First-principles data

crystal  symmetry  system  lab value  theory  remark  result
Ti5WRe4  R-3m  -  -  r2SCAN  with most of the surface rearranged  average surface energy γ_avg of the Wulff particle 2.79 J m⁻²; area fraction of the dominant facet family in the Wulff shape 18.1 %; degree of flatness of the equilibrium particle shape 1; crystal elongation from the Wulff construction 1.02; Wulff crystal sphericity 0.97; energy of formation for a particle 5 nanometres in size 0.013 eV atom⁻¹
Sc2CdN  P63/mmc  -  -  r2SCAN  -  average surface energy γ_avg of the Wulff particle 1.25 J m⁻²; area fraction of the dominant facet family in the Wulff shape 41 %; degree of flatness of the equilibrium particle shape 1; crystal elongation from the Wulff construction 1.12; Wulff crystal sphericity 0.93; energy of formation for a particle 5 nanometres in size -0.995 eV atom⁻¹
HfSc2S4  C2/m  -  -  r2SCAN+rVV10  -  average surface energy γ_avg of the Wulff particle 0.72 J m⁻²; area fraction of the dominant facet family in the Wulff shape 62 %; degree of flatness of the equilibrium particle shape 1.17; crystal elongation from the Wulff construction 1.02; Wulff crystal sphericity 0.83; energy of formation for a particle 5 nanometres in size -1.926 eV atom⁻¹
rock-salt ZrC  Fm-3m  -  mean surface energy 0.9 J/m²  r2SCAN  -  average surface energy γ_avg of the Wulff particle 1.713 J m⁻²; area fraction of the dominant facet family in the Wulff shape 100 %; degree of flatness of the equilibrium particle shape 1; crystal elongation from the Wulff construction 1; Wulff crystal sphericity 0.81; energy of formation for a particle 5 nanometres in size -0.794 eV atom⁻¹
chalcopyrite ZnSnAs2  I-42d  -  -  r2SCAN+rVV10  -  average surface energy γ_avg of the Wulff particle 0.834 J m⁻²; area fraction of the dominant facet family in the Wulff shape 42 %; degree of flatness of the equilibrium particle shape 1; crystal elongation from the Wulff construction 1.06; Wulff crystal sphericity 0.96; energy of formation for a particle 5 nanometres in size -0.086 eV atom⁻¹
HoCoGa3Ge  I4/mmm  -  -  r2SCAN+rVV10  with most of the surface rearranged  average surface energy γ_avg of the Wulff particle 1.12 J m⁻²; crystal elongation from the Wulff construction 1
GaLa3O6  Cmc21  -  -  r2SCAN  -  average surface energy γ_avg of the Wulff particle 0.97 J m⁻²
Hf4NaN5  I4/m  -  -  r2SCAN  -  average surface energy γ_avg of the Wulff particle 1.39 J m⁻²; degree of flatness of the equilibrium particle shape 1.09; crystal elongation from the Wulff construction 1; Wulff crystal sphericity 0.81; energy of formation for a particle 5 nanometres in size -1.595 eV atom⁻¹
AlAuZr  Pnma  -  -  r2SCAN  -  average surface energy γ_avg of the Wulff particle 1.69 J m⁻²; area fraction of the dominant facet family in the Wulff shape 29 %; degree of flatness of the equilibrium particle shape 1.093; crystal elongation from the Wulff construction 1.03; Wulff crystal sphericity 0.96; energy of formation for a particle 5 nanometres in size -0.446 eV atom⁻¹
BaZnGa  P-6m2  -  -  r2SCAN+rVV10  -  average surface energy γ_avg of the Wulff particle 0.74 J m⁻²; degree of flatness of the equilibrium particle shape 1; crystal elongation from the Wulff construction 1; Wulff crystal sphericity 0.94; energy of formation for a particle 5 nanometres in size -0.198 eV atom⁻¹
HfCa2O4  Pbca  -  -  r2SCAN  -  average surface energy γ_avg of the Wulff particle 1.16 J m⁻²; area fraction of the dominant facet family in the Wulff shape 30 %; degree of flatness of the equilibrium particle shape 1.032; crystal elongation from the Wulff construction 1.1; Wulff crystal sphericity 0.90; energy of formation for a particle 5 nanometres in size -3.359 eV atom⁻¹
Sc2ZnN  P63/mmc  -  -  r2SCAN  with most of the surface rearranged  average surface energy γ_avg of the Wulff particle 1.22 J m⁻²; area fraction of the dominant facet family in the Wulff shape 59 %; degree of flatness of the equilibrium particle shape 1; crystal elongation from the Wulff construction 1.45; Wulff crystal sphericity 0.92; energy of formation for a particle 5 nanometres in size -0.973 eV atom⁻¹
Mg3V2O8 (magnesium orthovanadate)  Cmce  -  -  r2SCAN  -  average surface energy γ_avg of the Wulff particle 0.968 J m⁻²; area fraction of the dominant facet family in the Wulff shape 38 %; degree of flatness of the equilibrium particle shape 1.01; crystal elongation from the Wulff construction 1.1; Wulff crystal sphericity 0.94; energy of formation for a particle 5 nanometres in size -2.754 eV atom⁻¹
V3Sb4  C2/m  -  -  r2SCAN  with most of the surface rearranged  average surface energy γ_avg of the Wulff particle 0.83 J m⁻²; area fraction of the dominant facet family in the Wulff shape 21 %; degree of flatness of the equilibrium particle shape 1.15; crystal elongation from the Wulff construction 1.02; Wulff crystal sphericity 0.94; energy of formation for a particle 5 nanometres in size 0.007 eV atom⁻¹
MgIn2Te4  I-4  -  -  r2SCAN+rVV10  -  average surface energy γ_avg of the Wulff particle 0.51 J m⁻²; area fraction of the dominant facet family in the Wulff shape 37 %; degree of flatness of the equilibrium particle shape 1; crystal elongation from the Wulff construction 1.06; Wulff crystal sphericity 0.959; energy of formation for a particle 5 nanometres in size -0.467 eV atom⁻¹
MnCaCl4  P2/c  -  -  r2SCAN+U+rVV10  -  average surface energy γ_avg of the Wulff particle 0.38 J m⁻²; area fraction of the dominant facet family in the Wulff shape 26 %; degree of flatness of the equilibrium particle shape 1.015; crystal elongation from the Wulff construction 1.14; Wulff crystal sphericity 0.94; energy of formation for a particle 5 nanometres in size -2.095 eV atom⁻¹
Pt4La3Ca3  R-3  -  -  r2SCAN+rVV10  -  average surface energy γ_avg of the Wulff particle 0.946 J m⁻²; area fraction of the dominant facet family in the Wulff shape 38 %; degree of flatness of the equilibrium particle shape 1; crystal elongation from the Wulff construction 1.05; Wulff crystal sphericity 0.95; energy of formation for a particle 5 nanometres in size -0.767 eV atom⁻¹
Sc3SbTe2  R-3m  -  -  r2SCAN+rVV10  -  average surface energy γ_avg of the Wulff particle 0.879 J m⁻²; area fraction of the dominant facet family in the Wulff shape 46 %; degree of flatness of the equilibrium particle shape 1; crystal elongation from the Wulff construction 1.13; Wulff crystal sphericity 0.92; energy of formation for a particle 5 nanometres in size -1.131 eV atom⁻¹
GaTaRh2  Fm-3m  -  -  r2SCAN  -  average surface energy γ_avg of the Wulff particle 1.60 J m⁻²; degree of flatness of the equilibrium particle shape 1; crystal elongation from the Wulff construction 1; Wulff crystal sphericity 0.96; energy of formation for a particle 5 nanometres in size -0.405 eV atom⁻¹
RuCuO4  Cmmm  -  -  r2SCAN+rVV10  with most of the surface rearranged  average surface energy γ_avg of the Wulff particle 0.974 J m⁻²; area fraction of the dominant facet family in the Wulff shape 60 %; crystal elongation from the Wulff construction 1.08; energy of formation for a particle 5 nanometres in size -0.825 eV atom⁻¹
Sc5SbTe4  R-3m  -  -  r2SCAN+rVV10  -  average surface energy γ_avg of the Wulff particle 0.88 J m⁻²; area fraction of the dominant facet family in the Wulff shape 44 %; degree of flatness of the equilibrium particle shape 1; crystal elongation from the Wulff construction 1.16; Wulff crystal sphericity 0.93; energy of formation for a particle 5 nanometres in size -1.153 eV atom⁻¹
alpha-sodium metavanadate  -  face: (1 0 1)  -  r2SCAN  -  average surface energy γ_avg of the Wulff particle 0.42 J m⁻²; area fraction of the dominant facet family in the Wulff shape 53 %; degree of flatness of the equilibrium particle shape 1.01; crystal elongation from the Wulff construction 1.57; Wulff crystal sphericity 0.87; energy of formation for a particle 5 nanometres in size -2.452 eV atom⁻¹
ScZr2Sb  I-4  -  -  r2SCAN+rVV10  -  average surface energy γ_avg of the Wulff particle 1.54 J m⁻²; area fraction of the dominant facet family in the Wulff shape 30 %; degree of flatness of the equilibrium particle shape 1; crystal elongation from the Wulff construction 1.06; Wulff crystal sphericity 0.96; energy of formation for a particle 5 nanometres in size -0.347 eV atom⁻¹
BiSc2Te  P63/mmc  -  -  r2SCAN+rVV10  -  average surface energy γ_avg of the Wulff particle 0.873 J m⁻²; area fraction of the dominant facet family in the Wulff shape 42 %; degree of flatness of the equilibrium particle shape 1; crystal elongation from the Wulff construction 1.17; Wulff crystal sphericity 0.95; energy of formation for a particle 5 nanometres in size -0.937 eV atom⁻¹